Computed values

| Crystal | Symmetry | Method | Remark | Result |
|---|---|---|---|---|
| (112)-oriented tetragonal ordered Mg₀.₅Cd₀.₅S surface | P-4m2, tetragonal | r2SCAN+rVV10 | - | ionization energy 6.52 eV |
| tetragonal CaIn | I4/mmm, tetragonal | the RPA on formation and cohesion (on r2SCAN's orbitals) | from fcc In | formation energy by the RPA -0.447 eV per atom |
| orthorhombic Li₂PdP₂O₇ | Imma, orthorhombic | hybrid DFT (HSE06) | - | net magnetic moment 0.00 μB/atom |
| orthorhombic Sc₂RhSn₆ | Cmmm, orthorhombic | DFT (r2SCAN) | - | volume 22.9 Å³/atom |
| stannite silver zinc tin sulfide | - | hybrid DFT (HSE06) | - | theoretical least direct gap 1.34 eV; theoretical band gap with spin-orbit coupling 1.33 eV |
| orthorhombic BaDy₂NiO₅ | Immm, orthorhombic | r2SCAN+U | - | formation energy -3.16 eV/atom |
| monoclinic Sb₂OSe₂ | C2/m, monoclinic | hybrid DFT (HSE06) | - | theoretical least direct gap 1.54 eV |
| monoclinic Mn₂Fe₃Ga₃ | C2/m, monoclinic | DFT (r2SCAN) | - | bulk modulus 106 GPa |
| CsBiO2 | C2/c | r2SCAN+rVV10 | - | net magnetic moment 0.00 μB/atom |
| cubic Y₃Ni₆Ge₂ | Im-3m, cubic | DFT (r2SCAN) | - | density 7.42 g/cm³; energy above competing phases 36 meV/atom; cohesive energy 4.93 eV/atom; states at Fermi level 0.30 per eV per atom |
| tetragonal FeIr₄ | I4/m, tetragonal | DFT (r2SCAN) | - | magnetisation μ0M in r2SCAN 0.00 T |
| monoclinic Ba₃Si₂As₄ | C2/c, monoclinic | hybrid DFT (HSE06) | - | theoretical band gap 1.36 eV |
| hexagonal MnNiGe | - | DFT (r2SCAN) | - | largest atomic moment 3.77 μB; magnetisation 0.00 T; size of the spin polarisation at Fermi level 0.00 %; lead of parallel spins over the best other order -16.7 meV per magnetic atom |
| monoclinic Ca₂LaRuO₆ | Pc, monoclinic | r2SCAN+rVV10 | - | largest atomic moment 1.59 μB; magnetisation 0.00 T; lead of parallel spins over the best other order -16 meV per magnetic atom |
| Zr9O2N4 | P-3c1 | DFT (r2SCAN) | - | bulk modulus 199 GPa |
| blossite (copper pyrovanadate) | - | DFT (r2SCAN) | - | formation energy -1.88 eV/atom |